Calculated properties

At the DFT-PBEsol level, Ge1 O8 Si1 Sn2 (space group No. 119) shows an elastic stiffness constant C13 of 138.5 GPa, an elastic stiffness constant C33 of 422.9 GPa, an elastic stiffness constant C44 of 71.51 GPa, a VRH Poisson's ratio of 0.321, an isotropic aggregate VP of 7.235 km s⁻¹ and a vt (polycrystal) of 3.718 km s⁻¹.

According to DFT-PBEsol, Cu1 Ga1 Pd2 (space group No. 123) has an elastic stiffness constant C13 of 155.0 GPa, an elastic stiffness constant C33 of 223.9 GPa, an elastic stiffness constant C44 of 95.34 GPa, a VRH Poisson's ratio of 0.326, an isotropic aggregate VP of 5.092 km s⁻¹ and a vt (polycrystal) of 2.587 km s⁻¹.

According to DFT-PBEsol, K2LuTlI6 (space group R3) has an elastic stiffness constant C13 of 10.73 GPa, an elastic stiffness constant C33 of 12.29 GPa, an elastic stiffness constant C44 of 6.03 GPa, a VRH Poisson's ratio of 0.365, an isotropic aggregate VP of 1.984 km s⁻¹ and a vt (polycrystal) of 0.914 km s⁻¹.

At the DFT (LDA) level, Cu2 S1 Te1 (space group No. 115) shows an elastic stiffness constant C13 of 86.78 GPa, an elastic stiffness constant C33 of 106.9 GPa, an elastic stiffness constant C44 of 14.64 GPa, a VRH Poisson's ratio of 0.445, an isotropic aggregate VP of 4.146 km s⁻¹ and a vt (polycrystal) of 1.305 km s⁻¹.

According to DFT-PBEsol, Ba1 F1 Se2 Y1 (space group No. 123) has an elastic stiffness constant C13 of 17.20 GPa, an elastic stiffness constant C33 of 158.6 GPa, an elastic stiffness constant C44 of 19.45 GPa, a VRH Poisson's ratio of 0.269, an isotropic aggregate VP of 4.536 km s⁻¹ and a vt (polycrystal) of 2.552 km s⁻¹.

According to DFT-PBEsol, Co1 Ir3 Nb2 (space group No. 166) has an elastic stiffness constant C13 of 180.0 GPa, an elastic stiffness constant C33 of 511.1 GPa, an elastic stiffness constant C44 of 109.2 GPa, a maximum local spin moment of 0.468 μB, a VRH Poisson's ratio of 0.305 and an isotropic aggregate VP of 5.532 km s⁻¹.

According to HSE06+D3(BJ), Al3 Ga5 Se7 Te1 (space group No. 156) has an elastic stiffness constant C13 of 12.73 GPa, an elastic stiffness constant C33 of 45.81 GPa, an elastic stiffness constant C44 of 12.59 GPa and a VRH Poisson's ratio of 0.241.

At the vdW-DF3-opt1 level, MgY2Ag (space group P4/mmm) shows an elastic stiffness constant C13 of 41.31 GPa, an elastic stiffness constant C33 of 74.70 GPa, an elastic stiffness constant C44 of 36.22 GPa, a VRH Poisson's ratio of 0.282, an isotropic aggregate VP of 4.241 km s⁻¹ and a vt (polycrystal) of 2.337 km s⁻¹.

According to DFT-PBEsol, Cr1 F6 Pb1 (space group No. 148) has an elastic stiffness constant C13 of 8.88 GPa, an elastic stiffness constant C33 of 34.46 GPa, an elastic stiffness constant C44 of 20.89 GPa, a maximum local spin moment of 1.716 μB, a VRH Poisson's ratio of 0.128 and an isotropic aggregate VP of 2.177 km s⁻¹.

At the DFT-PBEsol level, P1 Sc2 Se1 (space group No. 123) shows an elastic stiffness constant C13 of 28.37 GPa, an elastic stiffness constant C33 of 246.0 GPa, an elastic stiffness constant C44 of 46.83 GPa, a Drude plasma energy ħω_p averaged over directions of 4.912 eV, a ħω_p,ab of 4.882 eV and a c-axis unscreened plasma energy of 4.972 eV.

At the DFT-PBEsol level, Co2 Cu3 Pt1 (space group No. 187) shows an elastic stiffness constant C13 of 111.7 GPa, an elastic stiffness constant C33 of 324.9 GPa, an elastic stiffness constant C44 of 52.11 GPa, a maximum local spin moment of 1.702 μB, a VRH Poisson's ratio of 0.329 and an isotropic aggregate VP of 5.146 km s⁻¹.

At the DFT-r2SCAN level, Ca3 Eu1 Sn8 (space group No. 164) shows an elastic stiffness constant C13 of 25.07 GPa, an elastic stiffness constant C33 of 48.14 GPa, an elastic stiffness constant C44 of 27.48 GPa, a frequency of the highest optical mode at Γ in the computed cell of 172.2 cm-1, a maximum local spin moment of 6.979 μB and a formation energy referenced to the P-3m1 phases of CaSn2 and EuSn2 of 0.055 meV per atom.

At the DFT-PBEsol level, Cu1 Ni1 Pt1 W1 (space group No. 119) shows an elastic stiffness constant C13 of 236.0 GPa, an elastic stiffness constant C33 of 367.0 GPa, an elastic stiffness constant C44 of 123.5 GPa, a Drude plasma energy ħω_p averaged over directions of 3.812 eV, a ħω_p,ab of 4.451 eV and a c-axis unscreened plasma energy of 1.994 eV.

According to DFT-PBEsol, CaRhO6Br (space group P312) has an elastic stiffness constant C13 of 56.06 GPa, an elastic stiffness constant C33 of 117.5 GPa, an elastic stiffness constant C44 of 45.94 GPa, a VRH Poisson's ratio of 0.278, an isotropic aggregate VP of 6.127 km s⁻¹ and a vt (polycrystal) of 3.400 km s⁻¹.

At the DFT-PBEsol level, Li1 Rh1 Se2 (space group No. 164) shows an elastic stiffness constant C13 of 36.92 GPa, an elastic stiffness constant C33 of 60.71 GPa, an elastic stiffness constant C44 of 31.82 GPa, a VRH Poisson's ratio of 0.258, an isotropic aggregate VP of 4.132 km s⁻¹ and a vt (polycrystal) of 2.361 km s⁻¹.

At the DFT-PBEsol level, RbLiCdTe2 (space group I-4m2) shows an elastic stiffness constant C13 of 11.28 GPa, an elastic stiffness constant C33 of 33.27 GPa, an elastic stiffness constant C44 of 7.46 GPa, a VRH Poisson's ratio of 0.280, an isotropic aggregate VP of 2.668 km s⁻¹ and a vt (polycrystal) of 1.474 km s⁻¹.